Calculated properties

We ran transition-state theory on r2SCAN+rVV10 on the reaction aniline → NHPh* + H* (by N-H scission) on bare amorphous Al2O3 (1.11 nm² cell, gas at 10 Pa) (remark: this method missed its lab check on sticking probabilities; one patch of a glass that a learned potential made; the product can fall back, so it assumes a further step that takes 1 s) and found that its log10 of the net rate per site in s⁻¹ at 150 °C, ignoring competing reactions is 0.8, its log10 of the net rate per site in s⁻¹ at 250 °C, ignoring competing reactions is 0.7, its log10 of the net rate per site in s⁻¹ at 350 °C, ignoring competing reactions is 0.2 and its log10 of the net rate per site in s⁻¹ at 450 °C, ignoring competing reactions is -1.5.

When the reaction C5H9O2* + H2 → tBuCOOH + H* at a full inhibitor layer of pivalic acid (bound by tBuCOOH + OH* → C5H9O2* + H2O; 2.8 per nm²) on amorphous SiO2 with 4.1×10¹⁴ OH/cm² (1.45 nm² periodic slab, gas held at 10 Pa) is calculated with transition-state theory on r2SCAN+rVV10 (remark: this method missed its lab check on layers' densities and losses; one patch of a glass that a learned potential made; the loss may only thin the layer; the slab has a lower form), the log10 of the net rate per site in s⁻¹ at 150 °C, ignoring competing reactions is -19.8, the log10 of the net rate per site in s⁻¹ at 250 °C, ignoring competing reactions is -15.6, the log10 of the net rate per site in s⁻¹ at 350 °C, ignoring competing reactions is -12.7 and the log10 of the net rate per site in s⁻¹ at 450 °C, ignoring competing reactions is -10.7.